| Crystal | Space group | Case | Theory | Remark | Result |
|---|---|---|---|---|---|
| Co7Cr | Fm-3m, no. 225 | neutral Cr-on-Co antisite (next to 10 Co and 2 Cr), calculated in a cell of 32 atoms | r2SCAN | doubtful | average nearest-neighbor outward relaxation at the defect site 0.008 angstrom; largest displacement of a host atom 0.044 angstrom |
| In2Cs2As2S | - | (110)-cut slab, slab thickness of about 12 Å, indexed in the ordered cell, Cs atoms nearest the surface replaced with K | HSE12 | - | theoretical E_g 1.90 eV |
| Pt3RuSr2Ge4 | P-4m2, no. 115 | substitutional Au on the Pt site (4-fold site), substituted fraction x = 1/9 | r2SCAN | - | density of states N(E) averaged over approximately E_F ± 0.4 eV 0.407 states/eV per atom |
| (0 1 0)-oriented Sc4NS surface | C2/m, no. 12 | 5.0 Å thin film | r2SCAN | - | mean nearest-neighbor separation 2.189 angstrom; z_max − z_min of the slab's atomic positions 3.989 angstrom; smallest interatomic separation 2.000 angstrom |
| GaAuZr4 | P4/mcc, no. 124 | - | PBEsol | - | density of states N(E) averaged over approximately E_F ± 0.4 eV 1.168 states/eV per atom |
| AgSc3CdMg | I4/mmm, no. 139 | - | PBEsol | - | theoretical E_g 0.00 eV |
| ordered TiPtSe2.5Te1.5 | P3m1, no. 156 | neutral vacancy on the Se sublattice (site 4 of 5), 36-atom host supercell, chemical potentials taken from the elemental phases | rVV10 | - | formation energy E_f 1.38 eV |
| (1 1 0)-oriented ZnIrMnTi surface | F-43m, no. 216 | 4.2 Å thin film | LDA | doubtful | work function 4.42 eV |
| VMn2PO7 | Cm, no. 8 | substitutional Zn on the Mn site, substituted fraction x = 1/8 | r2SCAN | - | lattice constant a 6.433 angstrom; unit-cell edge length b 8.557 angstrom; cell parameter along the c axis 4.802 angstrom; average bond length at the dopant site (6 nearest neighbors) 2.133 angstrom; ΔV_atom/V_atom -0.519 % |
| HgS | P42/mnm, no. 136 | neutral S-on-Hg antisite, Hg-rich case, periodic cell with 32 atoms | r2SCAN | - | formation energy E_f 2.59 eV |
| Tl2CsH3F6 | C2/m, no. 12 | - | WC | doubtful | m_h* (harmonic average over directions) 2.671 mₑ |
| Al2Pd | Pnma, no. 62 | substitutional Cd on the Al site (10-fold site), substituted fraction x = 1/16 | r2SCAN | - | lattice constant a 5.260 angstrom; unit-cell edge length b 4.200 angstrom; cell parameter along the c axis 8.212 angstrom; average bond length at the dopant site (10 nearest neighbors) 2.789 angstrom; ΔV_atom/V_atom 1.340 % |
| KNa4I5 | Immm | neutral K-on-Na antisite (site 1 of 2), 30-atom cell | LDA | - | theoretical maximum bandgap in the neighbourhood of the Fermi energy 3.579 eV; theoretical gap between the highest occupied and lowest unoccupied levels 3.579 eV |
| (1 1 0)-oriented SnWS3Se surface | Imm2, no. 44 | 5.1 Å thin film | r²SCAN+SOC | doubtful | density of states N(E) averaged over approximately E_F ± 0.2 eV 0.345 states/eV per atom |
| AlB2N3 | P63/mcm, no. 193 | 2D slab, thickness 1 layer | HSE06 | - | theoretical E_g 4.89 eV |
| Fe2PVO7 | - | (010)-cut slab, approximately 8 Å in thickness, {11-20}-oriented in the parent hexagonal frame, sulfur in place of the outermost oxygen | HISS | - | total magnetic moment per atom 0.73 Bohr magnetons per atom |